Compound, Case, Theory, Remark, Ru Hirshfeld charge (product) [e]
the gas-phase reaction Ru(cymene) + C6H5OH → RuH(OC6H5)(cymene), "second reactant: a molecular model of a phenolic hydroxyl; surface modeled: an oxidised carbon mask, or a resist; cymene: p-cymene", ωB97X-D3(BJ), "the new group bends back onto the metal, which a surface may not allow", 0.33